Computed values

* cubic Mo (No. 229), P on Mo's site at the 1/2⟨111⟩ screw dislocation, b = 1/2⟨111⟩, line direction ⟨111⟩, defect spacing of 8.1 Å along the line: GGA-PBEsol distance from P to its nearest atom (at the core) 2.55 Å, Löwdin charge of P (at the core) -0.19 e, distance of its best site from the core's centre 1.7 Å, excess Voronoi volume of its best site in the clean core 3.3 %
* TiBr4 adsorbed on N/Ti-terminated TiN(100): rev-vdW-DF2 (remark: this method missed its lab check on binding energies) harmonic free energy of adsorption at 10 Pa (200 °C) -2.35 eV, harmonic free energy of adsorption at 10 Pa (300 °C) -2.07 eV, harmonic free energy of adsorption at 10 Pa (400 °C) -1.79 eV